DFT results

| compound | space group | theory | calculated lowest direct bandgap [eV] | calculated Eg (with SOC) [eV] |
|---|---|---|---|---|
| ordered CaCd₀.₅Zn₀.₅S₂ | I4̄2m | HSE06 | 3.30 | 3.12 |